Computed values

formula & symmetry & case & functional & remark & result & lab value \\
\hline
Nb3Sb & Pm-3n & -1.2% biaxial strain in the (001) plane & LDA & - & E(ε) − E(0) 6.512 meV per atom; average in-plane stress (tensile positive) -5.014 GPa & - \\
IrCu2Al3 & Fmm2, no. 42 & - & r²SCAN & - & a-axis lattice constant 4.611 Å; lattice parameter b 8.294 Å; cell length c 8.594 Å; density 8.089 g/cm3; average distance from each atom to its closest neighbor 2.416 Å & - \\
RhAl3 & Pm-3m, no. 221 & - & optB88-vdW & - & VRH Poisson's ratio 0.365; longitudinal sound speed in the polycrystalline material 5.932 km/s; polycrystalline transverse sound velocity 2.739 km/s; θD from the mean sound velocity 373.8 K & - \\
Ti8CN3 & P2/m, no. 10 & - & GGA-PBEsol & - & formation energy -1.29 eV atom⁻¹ & - \\
ordered In0.5Ga0.5AlO3 & R3, no. 146 & +1.5% uniaxial strain along [11-20] & HSE06@PBE & - & calculated Eg (direct) 4.713 eV & - \\
B20 MnSi & - & - & LDA & - & N(E) within ~0.2 eV of EF 0.946 states/eV per atom; spin polarization ratio near the Fermi energy -7.58 %; maximum spin magnetic moment on a single atom 0.610 Bohr magnetons & ordered moment 0.4 μB (B20, for Mn, approximate, helical ordered state) \\
Ca2TiSnO6 & Fm-3m, no. 225 & on the lattice of Sr2TiSnO6 & PBE0 & - & calculated Eg (direct) 5.514 eV & - \\
hcp Al & - & - & vdW-DF-C09 & - & N(E) within ~0.2 eV of EF 0.414 states/eV per atom; Fermi velocity averaged over the Fermi surface 14.75 10⁵ m/s & - \\
MnCo & Pm-3m & - & GGA-PBE & - & cell volume per atom 11.6 Å3/atom & - \\
ZrTi2FeNi2 & P21/m & -1% biaxial strain in the (001) plane & GGA-PBEsol & - & longest Fe–neighbour distance in the first coordination sphere 2.964 Å; strain along the (001) plane normal 1.119 % & - \\
MnFe2 & Fmmm, no. 69 & +4.5% shear strain between [001] and [100] & MEAM (force field) & - & E(ε) − E(0) 6.758 meV per atom; shear component of the stress tensor 4.044 GPa & - \\
barium monoferrite (BaFe2S4) & I4/m, no. 87 & +2% uniaxial strain along [100] & GGA-PBE & - & maximum spin magnetic moment on a single atom 2.600 Bohr magnetons; E(ε) − E(0) 0.607 meV per atom; uniaxial stress (tension positive) 0.471 GPa & - \\
SnSe2 & - & freestanding sheet, +6% biaxial strain in its plane & optB88-vdW & without LO-TO splitting & highest Γ-point phonon frequency 222 cm⁻¹ & - \\
MoSTe & R3m, no. 160 & -1% uniaxial strain along [1-100] & r²SCAN+D3(BJ) & without LO-TO splitting & highest Γ-point phonon frequency 421 cm⁻¹ & - \\
ZnCdGaAl3O8 & R3m & +1.5% biaxial strain in the (0001) plane, other dimensions held & LDA & - & calculated bandgap energy 2.72 eV & - \\
In3GaSe4 & P3m1 & +1% biaxial strain in the (0001) plane & PBE+D3(BJ) & - & E(ε) − E(0) 1.163 meV per atom; average in-plane stress (tensile positive) 0.796 GPa & - \\